{"formula": "Al₄SnO₇", "sg": "Pmn2₁, orthorhombic", "xc": "HSE", "theoretical smallest direct band-gap energy E_g,dir [eV]": 5.08, "theoretical band-gap energy (incl. SOC) [eV]": 4.65, "theoretical smallest direct gap including spin–orbit coupling (SOC) [eV]": 5.06}
{"formula": "NaMgHSe", "sg": "R3̄m, rhombohedral", "xc": "HSE", "theoretical smallest direct band-gap energy E_g,dir [eV]": 4.23, "theoretical band-gap energy (incl. SOC) [eV]": 4.00}